IrMoO5 (Amm2), +2.4% biaxial strain in the (001) plane, other dimensions held by r²SCAN → mean NN distance 1.917 Å, minimum first-shell distance around Ir 1.927 Å, longest Ir bond length in the first coordination shell 2.052 Å
MoReS4 (P-6m2, hexagonal), on the lattice of MoReSe4 by rVV10 → mean NN distance 2.456 Å, mean S-site bond distance (CN = 3) 2.456 Å
InGaAl2O6 (R3, rhombohedral), +1% biaxial strain in the (0001) plane, other dimensions held by PBE → mean NN distance 1.940 Å, minimum first-shell distance around Al 1.901 Å, longest Al bond length in the first coordination shell 2.029 Å
Hf2TaNbC4 (C2/m, monoclinic), +3% biaxial strain in the (001) plane, other dimensions held by r²SCAN → mean NN distance 2.273 Å, minimum first-shell distance around Ta 2.255 Å, longest Ta bond length in the first coordination shell 2.302 Å
half-Heusler ZrPdSn, +1.5% biaxial strain in the (111) plane, other dimensions held by PBE → mean NN distance 2.775 Å, minimum first-shell distance around Sn 2.779 Å, longest Sn bond length in the first coordination shell 2.800 Å
Y3ScSi6N8O6 (Cm, monoclinic), +1% uniaxial strain along [100], other dimensions held by PBEsol → mean NN distance 1.786 Å, minimum first-shell distance around Y 2.338 Å, longest Y bond length in the first coordination shell 2.915 Å
CuZnCr4O8 (I-4m2, tetragonal), +3.6% biaxial strain in the (100) plane, other dimensions held by PBEsol → mean NN distance 1.995 Å, minimum first-shell distance around Zn 2.004 Å, longest Zn bond length in the first coordination shell 2.029 Å
HfZr2S6 (P-3m1, trigonal), +0.75% shear strain between [1-100] and [11-20] by r²SCAN+D3(BJ) → mean NN distance 2.550 Å, minimum first-shell distance around S 2.538 Å, longest S bond length in the first coordination shell 2.562 Å